Calculations on the reaction Rh(acac)3* + O* → Rh(acac)2* + CH3C(O)2CHC(CH3)O* on Rh(111) precovered with 5.1 O per nm² (1.57 nm² cell, acac: acetylacetonate) with rev-vdW-DF2 (remark: the barrier may be too low, as DFT didn't follow the whole path; DFT didn't follow the whole path) yield a TS Rh···O distance (bond cleavage) of 2.08 Å, a length of the forming C-O bond in the transition state of 2.09 Å, a magnitude of the TS imaginary frequency with the slab atoms held fixed of 251 cm^-1, a transition-state net Bader charge of the adsorbate of -0.82 e and a zero-point energy contribution to the forward activation barrier of -0.04 eV. Calculations on the reaction Rh(acac)(CO)2* + H* → Rh(CO)2* + Hacac* on Al/Rh-terminated RhAl(110) (Hacac: acetylacetone (enol), acac: acetylacetonate) with rev-vdW-DF2 (remark: the saddle is only one stage's, and another may be higher; DFT didn't follow the whole path) yield a TS Rh···O distance (bond cleavage) of 2.86 Å, a length of the forming O-H bond in the transition state of 1.03 Å, a magnitude of the TS imaginary frequency with the slab atoms held fixed of 35 cm^-1, a transition-state net Bader charge of the adsorbate of -0.87 e and a zero-point energy contribution to the forward activation barrier of 0.14 eV.